First-principles data

A neutral native antimony interstitial in In₄PSb₃ (R3m) (32 atoms per supercell) was studied in PBEsol (remark: doubtful: a label or description may not fit the structure that was computed), where its density of states within about 0.4 eV of the Fermi level equals 0.128 states/eV per atom.
SrZn3 (Pmmn) was studied in PBEsol, where its lowest optical phonon at the zone centre (negative if imaginary) equals 77.91 cm⁻¹.
Within rVV10, Sc substituting for Ta in 2H-TaSe2 (P63/mmc) (1 in 8) (remark: doubtful: the cell isn't fully relaxed) is found to have a density of states within about 0.4 eV of the Fermi level of 0.571 states/eV per atom.
AgGaSe2 (Pna21) was studied in LDA (remark: doubtful: it includes the strain energy of another functional's geometry), where its energy of formation equals -0.4 eV/atom. When AgGaSe2 (I-42d) is measured, the formation enthalpy is -239.4 kJ/mol, or -0.6203 eV/atom (298 K, EMF).
Within PET-OMat-S (machine-learned potential), the SrBeSbH (11-20) surface (P3m1) (4.2-Å-thick slab) is found to have a surface energy of 0.6 J/m2.
La3Ag2NiGaSn2 (Amm2) was studied in SevenNet-l3i5 (machine-learned potential), where its shear modulus (Hill average) equals 15.54 GPa, its Young's modulus (Hill average) equals 42.49 GPa, its highest zone-centre vibration of the computed cell equals 130.5 cm⁻¹, its energy of mixing from La3Ag2NiSn3 and La3Ag2NiGa3 in the P-62m structure equals 6.704 meV/atom, its Poisson's ratio (Hill average) equals 0.367 and its longitudinal speed of sound in a polycrystal equals 3.155 km/s.
the Sc₂HfZn₆ (10-10) surface (P6/mmm) (6.4-Å-thick slab) was studied in HISS, where its density of states within about 0.2 eV of the Fermi level equals 0.665 states/eV per atom.
A neutral vacancy on the zirconium sublattice (site 1 of 3) in HfZr₃Ta₂N₆ (Cm) (36 atoms per supercell) was studied in HSE06, where its density of states within about 0.4 eV of the Fermi level equals 0.227 states/eV per atom.
Within r²SCAN0, a neutral vacancy on the gallium sublattice (site 2 of 3) in Ga₃Al₃N₅P (Pm) (24 atoms per supercell) (remark: doubtful) is found to have a calculated widest gap near the Fermi level of 1.394 eV and a calculated gap between filled and empty levels of 1.394 eV.
A neutral Pd vacancy in PdBiS (P213) (24-atom cell, from the pure elements) was studied in HSE06 (remark: doubtful: it includes the strain energy of another functional's geometry), where its defect formation energy equals 1.4 eV.
A neutral Ga-on-Sb antisite (site 1 of 4) in GaAl5Sb6 (Pmm2) (48-atom cell) was studied in HSE06 (remark: doubtful), where its net spin moment of the cell equals 0.250 μB and its largest spin moment on one atom equals 0.047 μB.
The (100) surface of BaZrN2 (P4/nmm) (10.3 Å film) was studied in PBEsol, where its surface energy equals 1.1 J/m2.